Formula, Symmetry, Case, Functional, Remark, Result
H-terminated Si(001)-(2×1), -, "neutral N atom on Si's site, 2.36 nm² supercell", r2SCAN+rVV10, this method missed its lab check; includes a rearrangement of the surface; the dopant has lost some of that site's bonds, segregation energy from the ninth atomic layer to the second atomic layer (negative if favourable) -0.89 eV
bare Cu2O(111), -, "ordered monolayer of the alcohol C8H18O (R-OH → RO* + H*, R = octyl, H* on a surface anion), 3.23 molecules per nm², 1 per cell", BEEF-vdW on rev-vdW-DF2 geometries, "this kind of calculation missed its lab check; such changes were mostly too negative; a non-stoichiometric surface may be more stable; protons moved, so the layer isn't quite the equation's product; includes a rearrangement of the surface", "work function shift ΔΦ on coating (vacuum-level step, excluding band bending) -1.86 eV"
gas-phase dissociation CuCl(NCMe)⁺ → CuCl⁺ + MeCN, -, NCMe: acetonitrile, ωB97M-V//ωB97X-D3(BJ), "not checked against measurements; unsure, as CCSD(T) disagrees; the double hybrid and the other functionals disagree", dissociation energy at 0 K 3.02 eV
NiSi2(111) slab with one Sn atom substituted at the Ni site 3.8 Å below its Si-terminated surface, -, -, r2SCAN+rVV10 on rescaled rev-vdW-DF2 geometries, "the same calculation in rev-vdW-DF2 missed its lab check on pure metals; metastable, as a structure with a displaced host atom lies over 1 eV lower", "substitution energy (Sn taken from solid α-Sn, Ni returned to ferromagnetic solid Ni) 5.82 eV"
fluorinated cubic bixbyite In2O3(111) (initial bridging F density 3.4 nm⁻²) at an adsorbed HF coverage of 0.6 nm⁻², -, 1.78 nm² surface cell, r2SCAN+rVV10, -, back bonds broken per computational cell 0.0
clean Cu(111) surface, -, "band of the bend of CH bonded to two C (mixed with the bend of CH bonded to two C and Cu; the 6th highest in wavenumber of 8 such; one mode per cell) at the reacting site after the step aniline → NHPh* + H* (aniline dissociates at a bond to H), cell area 0.9 nm²", r2SCAN+rVV10, the product may have lower forms, portion of the band attributable to the stated motion 65 %
amorphous indium gallium zinc oxide with an atomic ratio of In:Ga:Zn = 4:2:3, -, "O atom (neighbours Zn at 1.89 Å (which has 4 O), Zn at 1.96 Å (4 O), In at 2.05 Å (4 O), In at 2.62 Å (6 O); 1.84 Å from the defect) at an O vacancy (charge +2; the missing O was bonded to 2 In, 1 Ga and 1 Zn; nearest metals Zn at 2.0 Å, In at 2.2 Å, Ga at 2.3 Å, In at 2.6 Å and Zn at 3.1 Å)", r2SCAN with half a core hole, such values missed their lab check; a learned potential made the glass, O K-edge onset energy relative to that of the same atom in the defect-free cell -0.40 eV; O K-edge NEXAFS centroid shift referenced to the same atom without the defect -0.60 eV
aqueous cleavage of the Si-O bond of SiF3-OAs(OH)2 (a cluster model of arsenic-doped oxide) by water, -, "+3 explicit H2O, pure H2O, associative", ωB97M-V/SMD//B3LYP-D4, this method missed its lab check; the change with temperature is unreliable, "effective activation Gibbs energy at 80 °C (maximum rise above the lowest preceding minimum, reactants included) 35.6 kJ mol⁻¹; log₁₀(k_TST/s⁻¹) per bond (pure H₂O, 80 °C) 7.6; effective activation Gibbs energy at 160 °C (maximum rise above the lowest preceding minimum, reactants included) 49.5 kJ mol⁻¹; log₁₀(k_TST/s⁻¹) per bond (pure H₂O, 160 °C) 7.0"
a 4-atom Co cluster on bare MgO(100), -, "lowest form found, unreacted with the surface", r2SCAN+rVV10, this method missed its lab check, "energy gain per atom on clustering of isolated adatoms (positive if clustering is favourable) 1.04 eV; detachment energy of one atom to an isolated adatom 1.87 eV; energy released per atom on forming the adsorbed cluster from free gas-phase atoms (positive if exothermic) 2.64 eV; E_2 + E_2 − E_N (adsorbed clusters, N the total number of atoms) 2.34 eV"
Si(111):Cl with one Cl per top Si, -, "etch step (*Si)2SiCl2 + Cl(g) → (*Si)SiCl3 + *Si• (Cl• breaking the Si-Si back bond; once the site has reacted with 1 Cl2), 1.15 nm² surface cell", rev-vdW-DF2//r2SCAN+rVV10, not checked against measurements; an adsorbed atom starts beneath the surface; includes the strain of a crowded layer; without the halogen atom's spin-orbit coupling, adsorption energy of the unreacted molecule (negative = exothermic) -0.44 eV
W solute atom at the [001] symmetric tilt Σ5 (310) grain boundary in face-centred cubic Rh, -, solute concentration at the boundary of 1 atom/0.91 nm², DFT (r2SCAN), only its sign was checked against measurements, "Rice-Wang change in cleavage work per impurity atom (negative when embrittling), impurity at its minimum-energy site on either cleaved surface -0.14 eV; work of separation with solute minus that without, per area (solute at the most stable site of either fracture surface) -0.02 J/m2"
rhombohedral yttrium oxide fluoride, R-3m, Na substitutional on Y (Na_Y), DFT (r2SCAN), the spin is unsure, "number of unpaired electrons in the 0 charge state 0.0; number of unpaired electrons in the -1 charge state 1; number of unpaired electrons in the -2 charge state 0.0; Na site-projected magnetic moment inside the PAW augmentation sphere, defect charge -1 0.00 μB"
sixfold-coordinated site on GaF3(01-12), -, "reaction Ga* + 3 F* + 3 SiCl4(g) → Ga vacancy + GaCl3(g) + 3 SiFCl3(g) at a top Ga atom (originally bonded to 6 F), 2.01 nm² surface cell", ωB97M-V//r2SCAN+rVV10, r2SCAN+rVV10 missed its lab check on which materials etch, ΔE_overall per atom removed 1.64 eV
cleavage of the WF2Cl2–F bond in gas-phase WF3Cl2, -, -, PBE0-D3(BJ)//ωB97X-D3(BJ), not checked against measurements, ΔE_diss(0 K) 4.73 eV
an isolated pair of neutral Sc and Se atoms, -, "lowest electronic state found, relative to the separate atoms", scalar-relativistic ωB97M-V, not checked against measurements, energy relative to the separated atoms at R = 0.6 Å 704.3 eV; energy relative to the separated atoms at R = 0.7 Å 431.1 eV; energy relative to the separated atoms at R = 0.8 Å 277.2 eV; energy relative to the separated atoms at R = 0.9 Å 180.6 eV; energy relative to the separated atoms at R = 1 Å 117.2 eV; energy relative to the separated atoms at R = 1.1 Å 75.90 eV
dissociation of adsorbed SiF2I into SiF2* and I* on Si-terminated t-MoSi2(112) (tetragonal), -, -, RPBE//rev-vdW-DF2, further bonds break past the saddle, activation energy from the adsorbed reactant 0.82 eV
zincblende GeSi, -, interstitial P atom (P_i), r2SCAN with HSE06 band edges, a lower state may be missing, max. stable charge state q 1 e; lowest stable charge state q -1 e
the gas-phase dissociative ionization e⁻ + SiPhCl2 → SiPhCl + Cl⁺ + 2 e⁻, -, -, ωB97M-V//ωB97X-D3(BJ), not checked against measurements, thermochemical threshold E_th(0 K) 16.12 eV
"bare NiSi (010) substrate (Pnma axes, b < a, c)", -, "C atom (in CH3; bonded to 3 H, and to Si of the surface) of reacted ZnMe2 (split into CH3Zn (on Ni and Si) and CH3 (on Si)), coverage = 0.89/nm2", RPBE ΔSCF on r2SCAN+rVV10 geometries, "its lab check passed, but had no case like this; the thin slab distorts; the surface is metastable, as it has a lower form; other products may be lower", carbon 1s electron binding energy below the Fermi level after calibration against a single experimental peak 283.56 eV
InGaZnO4 in the amorphous state, -, "O atom (bonded to 1 In, 2 Ga and 1 Zn; 3.08 Å from the defect) at an O vacancy (charge 0; the missing O was bonded to 1 In, 1 Ga and 2 Zn; nearest metals In at 1.7 Å, Ga at 1.7 Å, Zn at 2.4 Å, Zn at 2.8 Å and In at 3.6 Å)", LAK on r2SCAN geometries, "such values missed their lab check; a learned potential made the glass; the sign means little, as η is near 1", electric quadrupole coupling constant C_Q of the O-17 nucleus -2.66 MHz
the gas-phase dissociative ionization e⁻ + NiF3 → NiF2⁺ + F + 2 e⁻, -, -, B2GP-PLYP-D3(BJ)//ωB97X-D3(BJ), not checked against measurements; an electronic state is unsure, thermochemical threshold E_th(0 K) 13.93 eV
"second saddle point on the path by which water, aided by H2SO4, cleaves the Si–N bond of the silicon nitride model compound Si(NH2)2F-NHSiH3 in aqueous solution", -, "3 further explicit waters, etchant at 1 mol/L, its parts already together, associative path; at this point: 2 H transfers", B3LYP-D4/C-PCM, -, Si–N distance to the leaving group 1.713 angstrom; imaginary frequency magnitude 267 cm-1
wurtzite GaN alloyed with Sb at 25% of the cation sites, -, "0 GPa, Ga36Sb12N48 quasirandom supercell, single configuration", hybrid DFT (HSE06), the same calculation in r2SCAN+rVV10 missed its lab check, "basal-plane high-frequency permittivity ε_∞,11, 3 ∥ c 7.17; ε_∞ parallel to c 7.53"
gas-phase reaction Bi(NCO)3 → Bi(NCO)2 + NCO, -, -, a collision-limit estimate on ωB97M(2)//PBE0-D3(BJ), not checked against measurements, log10 of an upper bound on the high-pressure rate constant in s⁻¹ at 200 °C -14.2; log10 of an upper bound on the high-pressure rate constant in s⁻¹ at 300 °C -8.4; log10 of an upper bound on the high-pressure rate constant in s⁻¹ at 400 °C -4.3